{"compound": "Ba-Pd-Au-Sn compound Ba₂Pd₄AuSn₃", "space_group": "P4̄m2", "system": "neutral Sn vacancy defect (Vac_{Sn}) (4-fold site), cell size N_atoms = 40", "method": "DFT-PBEsol", "remark": "doubtful: it relaxed to a cell whose proportions differ from the given one's by over 8%", "DOS within ~0.4 eV of EF [states/eV per atom]": 0.516}
{"compound": "Ru-Ni compound Ru₅Ni₃", "space_group": "P3m1", "method": "SevenNet-l3i5 (machine-learned potential)", "elastic stiffness constant C44 [GPa]": 63.86, "Hill-averaged Poisson ratio": 0.341, "polycrystalline P-wave velocity [km s⁻¹]": 5.423, "polycrystalline transverse sound velocity [km s⁻¹]": 2.664, "Debye temperature (elastic) [K]": 376.4}